{"compound": "rhombohedral BaCu₂Si", "space_group": "R3̄m, #166", "method": "PBEsol", "mean atomic volume [Å³ per atom]": 20.6}